Simulation summary

Task: estimate the TASK on r²SCAN+rVV10 geometries result for a shorted capacitor of wurtzite Al0.67Sc0.33N (0001) on Mo(110) and under Ru(0001) (8 cation planes thick, ordered alloy with zigzag chains of the rarer cation, bcc Mo and hcp Ru strained to fit the film, abrupt single-domain model) (remark: not checked against measurements).
Answer: difference between the polarities in the two interfaces' mean electron barrier (polarized up minus down) -0.15 eV

Task: estimate the result of a mean-field microkinetic model on optB88-vdW//rev-vdW-DF2 (worse than guessing on published processes) for thermal ALD of CuAl2 on Al/Cu-terminated θ-CuAl2(101) from [Cu(iPr-amd)]2, then AlCl3, then H2 (doses: 10 Pa for 2 s then 100 Pa for 10 s then 100 Pa for 10 s, with 5 s purges, iPr-amd: N,N'-diisopropylacetamidinate) (remark: this model missed its lab check; growth from the precursor alone may be false; the precursor already loosens a ligand as it lands; the model has no sink for the precursor's carbon, so any that stays limits growth; saturation is unsure, as dense layers rebuild the surface; no growth of CuAl2; that may be false, as this functional puts deposition too far uphill).
Answer: net Al growth per cycle (300 °C) 0.00 atoms/nm² and net Cu growth per cycle (300 °C) 0.064 atoms/nm²

Q: What does DD-PBE0 on HSE06 geometries give for Zn on Al's site next to interstitial H in α-Al2O3 (R-3c) (charge +1, spin 1/2, about C1 symmetry, nucleus: Al with 6 O at 1.84 to 1.95 Å, 1.93 Å from the atom with the most spin)?
A: The net spin on the atom (in its Voronoi cell) is -0.005 electrons.

Task: estimate the transition-state theory with Eckart tunneling on PW6B95-D3(BJ)//ωB97X-D3(BJ) result for the gas-phase oxidative addition Ru(chd)(CO)2 + H2S → RuH(chd)(SH)(CO)2 (chd: 1,3-cyclohexadiene) (remark: the same calculation in ωB97M-V missed its lab check on rates; overstated, as the saddle lies below the reactants; may be far slower at low pressure).
Answer: log10 of the rate constant in cm³ molecule⁻¹ s⁻¹ (100 °C, high-pressure limit) -11.6, log10 of the rate constant in cm³ molecule⁻¹ s⁻¹ (200 °C, high-pressure limit) -12.1, log10 of the rate constant in cm³ molecule⁻¹ s⁻¹ (300 °C, high-pressure limit) -12.4 and log10 of the rate constant in cm³ molecule⁻¹ s⁻¹ (400 °C, high-pressure limit) -12.6

Q: What does GGA-PBEsol give for orthorhombic platinum silicide (PtSi) (Pnma, No. 62) (MnP prototype, b < a < c setting, [001] tensile loading, other stresses relaxed to zero) (remark: in r2SCAN the structure is unstable, or nearly so, even before it's strained)?
A: The true tensile stress (at 13.8% tensile strain) is 16.0 GPa, the true tensile stress (at 14.4% tensile strain) is 15.9 GPa and the true tensile stress (at 15% tensile strain) is 15.1 GPa.

Q: What does harmonic transition-state theory on optB88-vdW//rev-vdW-DF2 give for the reaction Nb(CH3)3Cl2* → Nb(CH3)3Cl* + Cl* on Si-terminated NbSi2(10-12) precovered with 7.8 Cl per nm² (1.53 nm² cell) (remark: the same calculation in rev-vdW-DF2 missed its lab check on clean surfaces' barriers; the layer has a lower arrangement that the search missed; the surface itself rearranges; the layer rearranges into a higher form than its reference, and a lower one may exist; may be too fast, as any rise to the separated fragments isn't counted)?
A: The log10 of the reaction probability per collision from the gas (300 °C, if the layer doesn't block it) is -34.1.

Task: estimate the HSE result for a Cd-on-Si substitution (Cd_Si) in alpha-quartz SiO2 (P3221, No. 154) (charge -1, spin 1/2, about C1 symmetry, nucleus: Si with 4 O at 1.57 to 1.64 Å, 4.13 Å from the atom with the most spin).
Answer: net spin on the atom (in its Voronoi cell) 0.000 electrons and net d spin on the atom (in its PAW sphere) 0.001 electrons

Q: What does RPBE at r²SCAN's lattice give for the Be-Be pair (Be_Al–Be_Al) in aluminum nitride (AlN) (charge state -1, Cs symmetry)?
A: The mean distance from Be to 3 N neighbours (for the defect's Be with the shorter distance to its nearest N) is 1.720 Å and the mean distance from Be to 3 N neighbours (for the defect's Be with the longer distance to its nearest N) is 1.784 Å.